First-principles data

cubic Al<sub>3</sub>Sc in Pm-3m, randomly distributed Sc vacancies, 12.0 per 100 lattice sites, or 48% of the Sc sites by GGA-PBEsol → typical spacing from one scandium atom to the closest other scandium atom 3.94 angstrom, typical distance d(Sc–Al) to the closest Al atom 2.81 angstrom, typical spacing from one aluminum atom to the closest other aluminum atom 2.75 angstrom